Calculated properties

a shorted capacitor of polar (Pca21) ZrO2 (001) between W(110) electrodes, 8 cation planes thick, bcc W strained to fit the film, abrupt single-domain model, polarization counted from cubic fluorite, with 1/2 O added and 1/2 H added for each outermost cation at its top interface, at the top electrode by RPBE on r2SCAN+rVV10 geometries (remark: the same calculation in r2SCAN+rVV10 missed its lab check; includes any change in the interface's bonding) → change in electron Schottky barrier height on polarization reversal (P away from minus toward the electrode) 0.05 eV
amorphous Ga-Zn oxide (Ga:Zn = 1:5), O atom (bonded to 4 Zn; to 5 Zn without the defect; 3.06 Å from the defect) at interstitial H (charge -1; as a hydroxyl; nearest metals Zn at 2.5 Å, Zn at 2.6 Å, Zn at 2.7 Å, Zn at 2.8 Å and Zn at 2.9 Å) by LAK on r2SCAN geometries (remark: such values missed their lab check; a learned potential made the glass; metals trap two of the electrons, and in HSE06 such forms are almost never as stable as charge +1; includes a lasting rearrangement of the glass) → ¹⁷O quadrupolar coupling constant C_Q -2.08 MHz
a-In-Ga-O (cation ratio In:Ga = 1:5), O atom (bonded to 2 In and 2 Ga; 3.20 Å from the defect) at interstitial H (charge +1; as a hydroxyl; nearest metals Ga at 2.5 Å, Ga at 2.6 Å, In at 2.8 Å, Ga at 2.8 Å and Ga at 2.8 Å) by r²SCAN (remark: such values missed their lab check; a learned potential made the glass; includes a lasting rearrangement of the glass) → ¹⁷O quadrupolar coupling constant C_Q 1.97 MHz, quadrupolar asymmetry 0.81
hydroxylated α-cristobalite SiO₂(101) (4.9 OH/nm², single silanols), etch step (*O)SiF2(CH3) + HF(g) + NH3(g) → *OH + NH3(g) + SiF3(CH3)(g) (HF breaking the last Si-O back bond, with NH3 as the proton's relay), cell area 1.63 nm² by RPBE//r2SCAN+rVV10 (remark: r2SCAN+rVV10 missed its lab check on barriers; a barrierless path may exist; a higher saddle may lie on the way; the saddle covers only a later part of the step) → TS energy relative to isolated reactants -0.20 eV
a shorted capacitor of wurtzite ZnO (0001) between Cu(111) electrodes, 8 cation planes thick, fcc Cu strained to fit the film, abrupt single-domain model by r2SCAN+rVV10 (remark: this method missed its lab check; sensitive to the k-mesh; a band edge is near the Fermi level in r2SCAN+rVV10, so carriers may spill into the film; includes any change in the interface's bonding) → change in electron Schottky barrier height on polarization reversal (P away from minus toward the electrode) -0.56 eV, effective screening length of the metal–ferroelectric interface -0.028 Å
adsorbed Cr atom (Cr_ad) on free-standing monolayer 1T-HfS₂ by rev-vdW-DF2 (remark: such values missed their lab check) → trap level Et − Ev (+2/+1) -0.04 eV, trap depth Ec − Et (+2/+1) 1.26 eV, ε(+2/+1) vs. vacuum -6.56 eV, trap level Et − Ev (+1/0) 0.92 eV, trap depth Ec − Et (+1/0) 0.31 eV, ε(+1/0) vs. vacuum -5.60 eV
amorphous In-Ga oxide (In:Ga = 2:1), O atom (neighbours Ga at 1.91 Å (which has 4 O), In at 2.12 Å (5 O), In at 2.21 Å (5 O), In at 2.31 Å (6 O); 2.32 Å from the defect) at an O vacancy (charge 0; the missing O was bonded to 4 In; nearest metals In at 1.7 Å, In at 1.9 Å, In at 2.3 Å, In at 2.4 Å and Ga at 3.5 Å) by r2SCAN ΔSCF (remark: not checked against measurements; a learned potential made the glass; it may ionize in a larger cell) → ΔBE(O 1s) relative to the O mean in the defect-free film 0.12 eV
a Si dangling bond (backed by two Si and one O) near the interface of Al2O3 on Si(001), 0.6 Å into the Si from interface 1, the upper (001) face of Si against Al2O3, total charge 0, reaction: Si-H + NH3 → Si-NH2 + H2 by r²SCAN (remark: one path at one site in one model; the bonds that change differ from those named; not checked against measurements) → forward reaction barrier 1.02 eV
La/Ga co-doped BaTiO₃ perovskite (1 La replacing Ba and 1 Ga replacing Ti per 8 f.u.), unstressed R3m structure, one quasi-random configuration, a ≤ b ≤ c in pseudocubic notation by r2SCAN+rVV10 (remark: not checked against measurements; includes local shifts around the defects) → average polar displacement of Ti along a 0.073 Å, avg. Ti polar shift ∥ b 0.073 Å, mean Ti polar displacement along the c axis 0.073 Å
monoclinic ZrO₂, F–Si defect pair (FO–SiZr), charge 0, spin 1/2, on the O site with 4 Zr at a mean 2.21 Å, about C1 symmetry, nucleus: O with 1 Si at 1.67 Å and 2 Zr at 2.13 to 2.20 Å, 1.67 Å from the atom with the most spin by r2SCAN on HSE06 geometries (remark: this charge is never the stable one; in a test radical the isotropic part was over 25% off the all-electron value) → ¹⁷O hyperfine coupling (Axx + Ayy + Azz)/3 -56.7 MHz, anisotropic ¹⁷O hyperfine coupling constant b (A∥ = a + 2b) -9.94 MHz
H₂ adsorbed on the (111) surface of Rh precovered with 2.5 Me-amd per nm², 1.57 nm² cell, Me-amd: N,N'-dimethylacetamidinate by RPBE//rev-vdW-DF2 (remark: the same calculation in rev-vdW-DF2 missed its lab check on clean surfaces; it may split as it lands) → E_ads (negative if bound) -0.03 eV
wurtzite GaN in P63mc, Na on Ga's site, charge +1, 3 unpaired electrons by HSE (remark: from a small supercell, whose images affect the defect strongly) → shortest Na–N distance around Na (×3) 2.21 Å, radial force constant kr between Na and each of its 3 nearest N neighbours 3.7 eV/Å², interatomic distance r(Na–N) to the 4th closest N atom 2.26 Å, Na–N stretching force constant for the 4th nearest N atom 2.7 eV/Å²
Al(CH3)2 adsorbed on Al/Ni-terminated NiAl(110) precovered with 2.4 dmap per nm², 1.64 nm² cell, dmap: 1-dimethylamino-2-propoxide by rev-vdW-DF2 (remark: the layer rearranges into a higher form than its reference, and a lower one may exist; the layer has a lower arrangement that the search missed) → net Bader charge of the adsorbate 0.65 e, ΔΦ_ads 0.28 eV, highest harmonic vibrational frequency of the adsorbate 2988 cm^-1
Ta self-diffusion along the Σ7 (321)[-111] symmetric tilt grain boundary in bcc Ta by GGA-PBEsol (remark: the same calculation in r2SCAN missed its lab check; metastable, as the host can rebuild around the defect) → migration energy of the Ta self-interstitial atom (SIA) in the [1̄11] direction 0.51 eV
4-atom Au cluster on CH₃-terminated Si(111), with one CH₃ per top-layer Si atom, putative global minimum, unreacted with the surface by rev-vdW-DF2 (remark: the same calculation in r2SCAN+rVV10 missed its lab check; may include a change of the surface itself; rests on an intact structure that is metastable against reacting with the surface) → energy per atom relative to the bulk metal 1.57 eV, Eb = (E_slab + n E_atom − E_cluster/slab)/n 1.80 eV, splitting energy into 2-atom + 2-atom adsorbed clusters 1.17 eV
Ti₅Si₃ in No. 193, C at a vacancy trap on the Si sublattice, C coordinated by 6 Ti, vacancy formation energy included, C from CH₄ releasing H₂, removed Si referenced to elemental Si by RPBE on rescaled r2SCAN geometries (remark: not checked against measurements) → E_sol (no ZPE) 3.14 eV, solution energy E_sol with r²SCAN ZPE 2.59 eV
NbSi₂ in No. 180, Mo interstitial (Moᵢ) by r²SCAN → net Bader charge of molybdenum -0.14 e, Mo magnetic moment 0 μ_B, V_rel 20.0 Å^3, shortest Mo-Si interatomic distance 2.34 Å, shortest Mo-Nb interatomic distance 2.56 Å
the gas-phase oxygen transfer Ru(CH3)Cp(CO) + N2O → RuO(CH3)Cp(CO) + N2 by ωB97X-D3(BJ) → Hirshfeld atomic charge on ruthenium in reactant 1 0.32 e, length of the reacting N–O bond in the second reactant 1.18 Å, N–O Mayer bond order in the second reactant (reacting bond) 1.74, q(N) (Hirshfeld, reacting atom of reactant 2) 0.22 e
β-Si₃N₄ in No. 176, Fe interstitial (Feᵢ), charge state +2, 4 unpaired electrons by r²SCAN (remark: rough, as an atom is too loosely held to be harmonic) → smallest eigenvalue of the on-site force-constant matrix of Fe 1.6 eV/Å², middle eigenvalue of the on-site force-constant matrix of Fe 6.7 eV/Å², Fe self-force constant along the stiffest principal axis 6.9 eV/Å²
a single Mo adatom on Au(111) under 3% of biaxial compression by transition-state theory on PBEsol with r2SCAN+rVV10's prefactor (remark: not checked against measurements; the adatom is metastable, as it's lower once it enters or rearranges the surface; only a scale, as the barrier is under 3 kT) → per-path rate constant for hopping in the lowest-barrier direction at 25 °C 2.7e+11 s⁻¹, per-path rate constant for hopping in the lowest-barrier direction at 100 °C 4e+11 s⁻¹, per-path rate constant for hopping in the lowest-barrier direction at 250 °C 6.1e+11 s⁻¹, per-path rate constant for hopping in the lowest-barrier direction at 400 °C 7.7e+11 s⁻¹
a shorted capacitor of polar (Pca21) Hf0.5Zr0.5O2 (111) between Ir(111) electrodes, 6 cation planes thick, ordered alloy, fcc Ir strained to fit the film, abrupt single-domain model, polarization counted from cubic fluorite, with 1/2 O removed and 1/2 F added for each outermost cation at its top interface, polarized toward the top interface by PBEsol on r2SCAN+rVV10 geometries (remark: not checked against measurements; includes any change in the interface's reconstruction) → energy change from the stoichiometric interface (relative to O2 and F2 at 0 K, uncorrected) -0.47 eV per O replaced
a-Al₂O₃ (7.2 OH/nm²), surface O atom (bonded to H and Al, and to Hf of the adsorbate; donating an H bond to N; 0.5 Å below the adsorbate-free surface's top heavy atom) beside intact adsorbed Hf(NEt2)4, surface coverage 0.45 nm⁻² by r2SCAN+rVV10 (remark: one small patch, and a learned potential made the glass; the surface is metastable, as it has a lower form; at best metastable, as a reacted form is lower) → O–H bond length 0.99 Å, O–Al bond length 1.83 Å, interatomic distance of the O-Hf bond (substrate to adsorbate) 2.31 Å, H···N distance as donor D in D–H···N 1.89 Å
H₂O₂ adsorbed on Mo(110) with a precoverage of 4.5 N(CH₃)₂ nm⁻², supercell area of 1.12 nm² by rev-vdW-DF2 → longest oxygen-hydrogen bond length in the adsorbate 1.00 Å, intra-adsorbate O–O bond length 1.47 Å
Mo at the Σ3(111)[11̄0] coherent twin boundary in fcc Ir, taking the place of iridium atoms, 3.12 solute atoms per square nanometre by r2SCAN + Landauer transport (remark: this method missed its lab check on pure metals' clean boundaries; may not be converged) → ΔRA relative to the clean boundary 0.173 fΩ m², resistance-area product 0.271 fΩ m², 1 − T̄ (T̄ = mean electron transmission probability) 33.8 %, areal Landauer conductance 1.249 ×10¹⁵ S/m²
IrO₂ in No. 136, Inᵢ migration by PBEsol on r2SCAN geometries (remark: not checked against measurements; a structure wasn't relaxed in its final electronic state; too small to resolve in some methods) → Em along [001] 0.01 eV, migration energy for three-dimensional diffusion 1.31 eV
adsorbate-free Cu(100), C atom (bonded to 3 H and C; one of 2 alike) of intact adsorbed iPrOH, surface coverage 0.99 nm⁻² by r2SCAN+rVV10 → C–H bond length 1.09 Å, C-C bond distance 1.51 Å, vertical distance above the highest heavy atom of the adsorbate-free surface 3.7 Å
rock-salt MgO, Ga–Ga defect pair (GaMg–GaMg), charge -1, spin 1/2, about C2h symmetry, nucleus: O with 4 Mg at 1.90 to 2.12 Å and 1 Ga at 2.13 Å, 2.13 Å from the atom with the most spin, mean of 2 alike by r2SCAN on HSE06 geometries (remark: this charge is never the stable one) → CQ(¹⁷O) 2.74 MHz, Voronoi spin population of the atom 0.040 electrons
O vacancy in amorphous In-Ga-Sn-Zn oxide (In:Ga:Sn:Zn = 2:1:1:2) by DD-PBE0 (remark: a learned potential made the glass; not checked against measurements) → σ over sites of the lowest single-hop barrier for vacancy migration, charge +2 0.33 eV
a-In-Ga-O (cation ratio In:Ga = 1:1), hydroxyl's O at interstitial H (charge -1; with two electrons trapped on metals) by HSE06 on r2SCAN geometries (remark: such values missed their lab check; a learned potential made the glass; some sites may ionize in a larger cell; some sites aren't minima in HSE06; most sites include a lasting rearrangement of the glass; most sites are probably less stable than at charge +1) → site-averaged ¹⁷O quadrupolar coupling magnitude abs(C_Q) over 7 sites bonded to 3 In 4.92 MHz, average absolute ¹⁷O quadrupole coupling constant C_Q for the 7 sites where O is bonded to 1 In and 1 Ga 6.29 MHz
a-In-Ga-O (cation ratio In:Ga = 1:2), O atom (neighbours Ga at 1.85 Å (which has 4 O), Ga at 1.89 Å (4 O), In at 2.45 Å (5 O)), non-defective cell, melt-quench realization 8, spectrum broadened by 1 eV, photon energies calibrated using the experimental ZnO peak by LAK with a full core hole on r2SCAN geometries (remark: such values missed their lab check; a learned potential made the glass) → E_onset (O K-edge, σ = 0.25 Mb) 532.16 eV, spectral centroid Ec of the oxygen K-edge absorption in the range 528 to 548 eV 538.39 eV, location of the 1st of 3 maxima in the O K-edge absorption cross-section 533.8 eV, O K-edge photoabsorption peak location (no. 2 of 3) 535.5 eV, O K-edge absorption peak energy (3rd of 3 peaks) 542.0 eV
TiO₂ in No. 136, rutile-type structure, uniaxial tension along [110], other stresses relaxed by RPBE (remark: the same calculation in r2SCAN missed its lab check; in r2SCAN an instability sets in before the peak) → ideal tensile strength σ_ideal at the first Cauchy stress maximum 21.7 GPa
monoclinic HfO₂ in No. 14, Ba–H defect pair (Ba_Hf–Hᵢ), spin-1/2 center with charge 0 and roughly C1 symmetry by PBEsol on HSE06 geometries (remark: this charge is never the stable one) → net spin magnetization summed over all Ba sites 0.03 electrons, net spin magnetization summed over all H sites 0.00 electrons, net spin magnetization summed over all Hf sites -0.01 electrons, net spin magnetization summed over all O sites 0.98 electrons